When CH$_3$CH(CH$_3$)O ligand detachment from Ti(CH$_3$CH(CH$_3$)O)(NH)* to give Ti(NH)* and CH$_3$CH(CH$_3$)O* on the N/Ti termination of TiN(100) is calculated with RPBE//rev-vdW-DF2 (remark: this method puts whole depositions too far uphill), the reaction energy E$_{rxn}$, non-interacting separate adsorbates is 1.46 eV.

We ran RPBE//rev-vdW-DF2 on the reaction cyclo[CCCH(O)CHCHCH]* → cyclo[CCCCH(O)CHCH]* + H* on Mo(321) (remark: not checked against measurements) and found that its reaction energy E$_{rxn}$, non-interacting separate adsorbates is 0.06 eV.

When the surface reaction CH$_3$CH$_2$C(O)CHCCC(ads) + O(ads) → CH$_3$CHC(O)CHCCC(ads) + OH(ads) on Ir(211) is calculated with RPBE//rev-vdW-DF2 (remark: not checked against measurements), the reaction energy E$_{rxn}$, non-interacting separate adsorbates is 0.35 eV.

When the reaction Cl* + BuSH → SBu* + HCl (BuSH = butanethiol) on β-Si3N4(0001) with 6.0 Cl and 6.0 NH per nm² (1.50 nm² cell) is calculated with HSE06-D3(BJ)//r2SCAN+rVV10 (remark: not checked against measurements), the ΔE, separated reactants → adsorbed products is -0.09 eV, the ΔE, separated reactants → separated products is 0.15 eV and the by-product desorption energy is 0.24 eV.